Simulation summary

Within HSE06-D3(BJ)//r2SCAN+rVV10, the ligand transfer O* + COF2 → O-COF* + F*, which hands F to a top Al atom (originally bonded to 3 O) on adsorbate-free amorphous Al2O3 (cell area 1.11 nm²) (remark: not checked against measurements; a higher saddle may lie on the way; one patch of a glass that a learned potential made; the saddle covers only a later part of the step; the saddle covers only part of the step) is found to have a reverse barrier of 1.16 eV. Within RPBE//r2SCAN+rVV10, the etch step (*N)2ZrF2 + HF(g) → (*N)ZrF3 + *NH (HF breaking the Zr-N back bond; once the site has reacted with 1 HF; Zr in place of the reacting Si atom; the site also has a dative bond to *NH; the site also has a dative bond to *NH2) on NH2/NH-terminated β-Si3N4(0001) (6.0 NH2/nm², 6.0 NH/nm²) (in-plane cell area of 1.50 nm²) (remark: r2SCAN+rVV10 missed its lab check on barriers; a higher saddle may lie on the way; the saddle covers only a later part of the step; the saddle covers only part of the step; the saddle may be that of another motion) is found to have a reverse barrier of 0.82 eV. Within DFT-HSE06, a Si-centred dangling bond with O₂Si back-bonds near the interface of SiO2 grown on Si(110) (1.4 Å into the amorphous SiO2 from interface 1, total charge 0, reaction: among the atoms of Si• + H2S, a step that breaks S-H and forms Si-H) (remark: one path at one site in one model; a more direct path may be much lower; the products have a lower arrangement; not checked against measurements) is found to have a reverse barrier of 0.34 eV.